Calculated properties

According to r2SCAN, YNi4Ge2 (P42/mnm) has an average volume of yttrium atoms by Bader partitioning of 14.2 Å^3, an average volume of nickel atoms by Bader partitioning of 12.7 Å^3 and an average volume of germanium atoms by Bader partitioning of 16.2 Å^3.
According to r2SCAN, In₅PdTi₄ (P4/mmm) has an average volume of titanium atoms by Bader partitioning of 14.1 Å^3, an average volume of palladium atoms by Bader partitioning of 18.0 Å^3 and an average volume of indium atoms by Bader partitioning of 22.8 Å^3.
According to r2SCAN, Ag₂SbTe (Amm2) has an average volume of silver atoms by Bader partitioning of 18.7 Å^3, an average volume of antimony atoms by Bader partitioning of 27.8 Å^3 and an average volume of tellurium atoms by Bader partitioning of 30.6 Å^3.
According to r2SCAN, InPt₃Ca₂Si₄ (P4̄m2) has an average volume of calcium atoms by Bader partitioning of 13.2 Å^3, an average volume of platinum atoms by Bader partitioning of 26.2 Å^3, an average volume of indium atoms by Bader partitioning of 18.6 Å^3 and an average volume of silicon atoms by Bader partitioning of 14.8 Å^3.
According to r2SCAN, TiCrAgS₄ (P2/m) has an average volume of silver atoms by Bader partitioning of 18.3 Å^3, an average volume of chromium atoms by Bader partitioning of 9.4 Å^3, an average volume of titanium atoms by Bader partitioning of 8.8 Å^3 and an average volume of sulfur atoms by Bader partitioning of 24.2 Å^3.
According to r²SCAN+U, Mn₃YSr₂O₈ (P4/mmm) has an average volume of strontium atoms by Bader partitioning of 16.2 Å^3, an average volume of yttrium atoms by Bader partitioning of 11.9 Å^3, an average volume of manganese atoms by Bader partitioning of 8.4 Å^3 and an average volume of oxygen atoms by Bader partitioning of 12.7 Å^3.
According to r²SCAN+rVV10, YLiRb₂Sb₂ (Ibam) has an average volume of rubidium atoms by Bader partitioning of 33.0 Å^3, an average volume of lithium atoms by Bader partitioning of 4.5 Å^3, an average volume of yttrium atoms by Bader partitioning of 19.2 Å^3 and an average volume of antimony atoms by Bader partitioning of 64.6 Å^3.
According to r2SCAN, LaYAgAl (F-43m) has an average volume of lanthanum atoms by Bader partitioning of 24.5 Å^3, an average volume of yttrium atoms by Bader partitioning of 18.6 Å^3, an average volume of silver atoms by Bader partitioning of 29.3 Å^3 and an average volume of aluminum atoms by Bader partitioning of 32.8 Å^3.
At the r2SCAN level, BeCa₂N₂ (I4/mmm) shows an average volume of calcium atoms by Bader partitioning of 12.9 Å^3, an average volume of beryllium atoms by Bader partitioning of 2.6 Å^3 and an average volume of nitrogen atoms by Bader partitioning of 22.0 Å^3.
At the r2SCAN level, YLaS₃ (Pnma) shows an average volume of lanthanum atoms by Bader partitioning of 20.3 Å^3, an average volume of yttrium atoms by Bader partitioning of 14.6 Å^3 and an average volume of sulfur atoms by Bader partitioning of 27.5 Å^3.
According to r²SCAN+rVV10, Y₆SrTe₈ (Fm3̄m) has an average volume of strontium atoms by Bader partitioning of 18.9 Å^3, an average volume of yttrium atoms by Bader partitioning of 17.1 Å^3 and an average volume of tellurium atoms by Bader partitioning of 43.0 Å^3.
At the r2SCAN level, Rh₄Ru₅ (I4/mmm) shows an average volume of ruthenium atoms by Bader partitioning of 13.4 Å^3 and an average volume of rhodium atoms by Bader partitioning of 13.9 Å^3.
At the r2SCAN level, Ga₁₂Rh₆La (R3̄m) shows an average volume of lanthanum atoms by Bader partitioning of 24.8 Å^3, an average volume of rhodium atoms by Bader partitioning of 19.2 Å^3 and an average volume of gallium atoms by Bader partitioning of 14.7 Å^3.
According to r²SCAN+rVV10, GaSr₂ (I4/mmm) has an average volume of strontium atoms by Bader partitioning of 28.4 Å^3 and an average volume of gallium atoms by Bader partitioning of 53.5 Å^3.
At the r2SCAN level, Zn₃MnHf₄ (P4/mmm) shows an average volume of hafnium atoms by Bader partitioning of 15.8 Å^3, an average volume of manganese atoms by Bader partitioning of 17.8 Å^3 and an average volume of zinc atoms by Bader partitioning of 18.7 Å^3.
According to r²SCAN+rVV10, Sr₆GeN₂ (C2/m) has an average volume of strontium atoms by Bader partitioning of 25.9 Å^3, an average volume of germanium atoms by Bader partitioning of 62.8 Å^3 and an average volume of nitrogen atoms by Bader partitioning of 24.8 Å^3.
According to r2SCAN, Ga₈Ni₄Sc (I4/mmm) has an average volume of scandium atoms by Bader partitioning of 11.6 Å^3, an average volume of nickel atoms by Bader partitioning of 12.9 Å^3 and an average volume of gallium atoms by Bader partitioning of 14.6 Å^3.
At the r²SCAN+rVV10 level, Y₂TbK₃S₆ (C2/m) shows an average volume of potassium atoms by Bader partitioning of 20.6 Å^3, an average volume of terbium atoms by Bader partitioning of 16.2 Å^3, an average volume of yttrium atoms by Bader partitioning of 14.5 Å^3 and an average volume of sulfur atoms by Bader partitioning of 33.2 Å^3.
According to r2SCAN, AuRh₂Y₆ (Immm) has an average volume of yttrium atoms by Bader partitioning of 20.7 Å^3, an average volume of rhodium atoms by Bader partitioning of 30.7 Å^3 and an average volume of gold atoms by Bader partitioning of 41.6 Å^3.
According to r2SCAN, Mg₂KCl₅ (Cmcm) has an average volume of potassium atoms by Bader partitioning of 20.7 Å^3, an average volume of magnesium atoms by Bader partitioning of 5.7 Å^3 and an average volume of chlorine atoms by Bader partitioning of 31.5 Å^3.
At the r²SCAN+rVV10 level, CdCuRbS₂ (Cmme) shows an average volume of rubidium atoms by Bader partitioning of 27.9 Å^3, an average volume of copper atoms by Bader partitioning of 17.6 Å^3, an average volume of cadmium atoms by Bader partitioning of 18.4 Å^3 and an average volume of sulfur atoms by Bader partitioning of 29.8 Å^3.
At the r²SCAN+rVV10 level, Pu₃Cs₃SbSe₈ (R3̄m) shows an average volume of cesium atoms by Bader partitioning of 38.6 Å^3, an average volume of plutonium atoms by Bader partitioning of 21.3 Å^3, an average volume of antimony atoms by Bader partitioning of 22.3 Å^3 and an average volume of selenium atoms by Bader partitioning of 37.3 Å^3.
At the r2SCAN level, AuAgMg₂ (P4/mmm) shows an average volume of magnesium atoms by Bader partitioning of 5.9 Å^3, an average volume of silver atoms by Bader partitioning of 27.3 Å^3 and an average volume of gold atoms by Bader partitioning of 31.6 Å^3.
According to r²SCAN+U+rVV10, CsLaCoCl6 (C2) has an average volume of cesium atoms by Bader partitioning of 39.1 Å^3, an average volume of lanthanum atoms by Bader partitioning of 20.9 Å^3, an average volume of cobalt atoms by Bader partitioning of 10.7 Å^3 and an average volume of chlorine atoms by Bader partitioning of 33.7 Å^3.
According to r²SCAN+U, Sr4Ca4Co5Fe3O24 (P1) has an average volume of strontium atoms by Bader partitioning of 14.7 Å^3, an average volume of calcium atoms by Bader partitioning of 11.6 Å^3, an average volume of cobalt atoms by Bader partitioning of 6.9 Å^3, an average volume of iron atoms by Bader partitioning of 6.6 Å^3 and an average volume of oxygen atoms by Bader partitioning of 11.8 Å^3.
At the r2SCAN level, Sr2Pd3As3 (Immm) shows an average volume of strontium atoms by Bader partitioning of 18.4 Å^3, an average volume of palladium atoms by Bader partitioning of 21.3 Å^3 and an average volume of arsenic atoms by Bader partitioning of 22.8 Å^3.
According to r2SCAN, W₁₁Ta₅ (Pm) has an average volume of tantalum atoms by Bader partitioning of 14.8 Å^3 and an average volume of tungsten atoms by Bader partitioning of 17.2 Å^3.
At the r²SCAN+rVV10 level, NpYNa₂Se₄ (P2/m) shows an average volume of sodium atoms by Bader partitioning of 9.6 Å^3, an average volume of yttrium atoms by Bader partitioning of 15.3 Å^3, an average volume of neptunium atoms by Bader partitioning of 21.8 Å^3 and an average volume of selenium atoms by Bader partitioning of 37.7 Å^3.
According to r2SCAN, Pt₃Ir₃Ti₂ (Pmmm) has an average volume of titanium atoms by Bader partitioning of 8.5 Å^3, an average volume of iridium atoms by Bader partitioning of 16.6 Å^3 and an average volume of platinum atoms by Bader partitioning of 16.7 Å^3.
At the r²SCAN+U+rVV10 level, VGa₂I₈ (C2/m) shows an average volume of gallium atoms by Bader partitioning of 15.3 Å^3, an average volume of vanadium atoms by Bader partitioning of 13.4 Å^3 and an average volume of iodine atoms by Bader partitioning of 47.1 Å^3.
According to r²SCAN+rVV10, InLa₃Te₆ (Cmc2₁) has an average volume of lanthanum atoms by Bader partitioning of 23.9 Å^3, an average volume of indium atoms by Bader partitioning of 24.9 Å^3 and an average volume of tellurium atoms by Bader partitioning of 44.9 Å^3.
According to r2SCAN, SnGaPt₂ (P6̄m2) has an average volume of platinum atoms by Bader partitioning of 21.9 Å^3, an average volume of gallium atoms by Bader partitioning of 13.7 Å^3 and an average volume of tin atoms by Bader partitioning of 17.3 Å^3.